Computed values

Measurements on SnS2 (P-3m1) find a band gap of 2.3 eV (hexagonal). When 2H-tin disulfide is calculated with DD-r²SCANH, the calculated energy gap is 2.5 eV.
We ran DFT-LDA on InMgNO [Pmc21, no. 26] and found that its formation energy per atom is -1.5 eV atom⁻¹.
When W2Mg3N6 [I4/mmm, no. 139] is calculated with HSE, the calculated energy gap is 0.0 eV.
We ran optB88-vdW on CdSbP [C2, no. 5] (remark: doubtful: it includes the strain energy of another functional's geometry) and found that its formation energy per atom is 0.0 eV atom⁻¹.
When Ag5AuIn2 [I4/mmm] is calculated with r²SCAN, the formation energy per atom is -0.1 eV atom⁻¹.
We ran GGA-PBEsol on Ga2SSe2 [Imm2, no. 44] and found that its mean atomic volume is 23 Å³ per atom.
When indium tantalate [F-43m, no. 216] is calculated with B3LYP, the lowest Γ-point phonon frequency excluding acoustic modes (imaginary reported as negative) is 37.07 cm⁻¹.
We ran PET-OMat-S (machine-learned potential) on Sc2AsTe [P63/mmc, no. 194] and found that its formation energy per atom is -1.3 eV atom⁻¹.
We ran r²SCAN on Pb3SnSSe3 [Pmm2, no. 25] and found that its calculated energy gap is 0.3 eV.
We ran r²SCAN on LuLi2O6Br [R-3, no. 148] (under 8 GPa pressure) and found that its lowest Γ-point phonon frequency excluding acoustic modes (imaginary reported as negative) is 147.6 cm⁻¹, its relative permittivity εr (electronic contribution, averaged over directions) is 3.957, its orientationally averaged refractive index in the long-wavelength limit is 1.989 and its birefringence (ne − no) is 0.053.
When In4BP2As3 [R3m, no. 160] is calculated with PET-OMat-S (machine-learned potential), the elastic stiffness constant C44 is 27.15 GPa, the VRH Poisson's ratio is 0.298, the Vickers hardness HV from an empirical formula is 4.076 GPa, the speed of sound (longitudinal, polycrystalline) is 4.342 km/s, the shear sound speed (polycrystalline) is 2.329 km/s and the θD^el is 263.9 K.
We ran PBEsol+D3(BJ) on Zn2Hg2TeS3 [Cm, no. 8] (remark: doubtful: it includes the strain energy of another functional's geometry) and found that its formation energy per atom is -0.4 eV atom⁻¹.
When In4P3As [P-43m, no. 215] (in the unit cell of In4P3Sb) is calculated with r²SCANh, the calculated lowest direct band-gap energy E_dir is 0.908 eV.
When Tl2CdZnF6 [P4/mmm] (at 6 GPa) is calculated with B3PW91, the calculated lowest direct band-gap energy E_dir is 5.538 eV.
We ran GGA-PBEsol on TiAlSi [Cmcm] and found that its bulk modulus is 128 GPa.
We ran MS1 on PtAg [P4/nmm, no. 129] and found that its mean atomic volume is 16 Å³ per atom.
We ran r²SCAN on Cd2SeTe [R3m] and found that its formation energy per atom is -0.6 eV atom⁻¹.
We ran r²SCAN on Zn2SnMgO4 [Pmm2, no. 25] and found that its calculated energy gap is 0.0 eV.
When Zn3Cd4S6Se [R3m, no. 160] (biaxial ε∥ = -0.5%, (0001) plane) is calculated with Stillinger-Weber (force field), the lowest Γ-point phonon frequency excluding acoustic modes (imaginary reported as negative) is 34.99 cm⁻¹.
We ran SCAN+rVV10 on YLa3O [Pm-3m, no. 221] (under 1.5 GPa pressure) and found that its mean atomic volume is 27 Å³ per atom.
We ran N12-SX on Ir4YMg [F-43m, no. 216] and found that its mean atomic volume is 17 Å³ per atom.
We ran r²SCAN on RuAsP [Pmn21, no. 31] (biaxial ε∥ = +2%, (001) plane) and found that its strain energy per atom is 15.49 meV/atom and its average of the two in-plane principal stresses (tension taken as positive) is 7.756 GPa.
When InGaSrS4 [P4/nbm, no. 125] is calculated with r²SCAN, the effective mass of electrons is 0.43 m₀.
When In5NP3As [Imm2] (-2% uniaxial strain along [100]) is calculated with GFN1-xTB (tight binding), the lowest Γ-point phonon frequency excluding acoustic modes (imaginary reported as negative) is 23.39 cm⁻¹.
When ScZrN [P3m1] is calculated with GGA-PBEsol, the bulk modulus is 123 GPa.
When HfSnPtS6 [P3m1] is calculated with optB88-vdW, the mean atomic volume is 21 Å³ per atom.
We ran HSE on Y2N [I41/amd, no. 141] (remark: without LO-TO splitting) and found that its top zone-centre optical mode is 366 cm⁻¹.
In experiments on unstrained SiC (33R, R3m), a = 3.08, c = 83.1 Å. In experiments on unstrained SiC (phase not stated), the density is 3.22 g/cm³ (298 K). We ran r²SCAN on 33R-SiC [R3m] (+3% biaxial strain in the (0001) plane) and found that its unit cell dimension a is 3.171 Å, its lattice parameter c is 82.68 Å, its mass density is 3.052 g/cc, its average nearest-neighbor distance is 1.894 Å, its minimum distance from C to its nearest neighbors is 1.891 Å and its maximum distance from C to its first-shell neighbors is 1.932 Å.
When InSnSb [P63mc] (-2.4% uniaxial strain along [0001]) is calculated with HSEsol+SOC (remark: doubtful), the density of electronic states g(E) within roughly 0.2 eV on either side of the Fermi level is 0.341 states/eV per atom.
We ran r²SCAN on In2Al2PAs3 [R3m] (+2.25% shear strain between [1-100] and [11-20]) and found that its strain energy per atom is 1.605 meV/atom and its shear stress component is 0.916 GPa.
When La2YScO6 [P-6m2] is calculated with r²SCAN+D3(BJ)-ATM (remark: without LO-TO splitting), the top zone-centre optical mode is 651 cm⁻¹.
When magnesium boron nitride [P4/mmm, no. 123] (biaxial ε∥ = -1.5%, (001) plane) is calculated with r²SCAN0, the calculated energy gap is 2.5 eV.